Computed values

| Crystal | Symmetry | Theory | Magnetic moment at the Mn site [Bohr magnetons] | Magnetic moment at the Pt site [Bohr magnetons] | Magnetic moment at the Si site [Bohr magnetons] |
|---|---|---|---|---|---|
| MnPtSi | No. 187 | r²SCAN | 3.90 | 0.05 | -0.11 |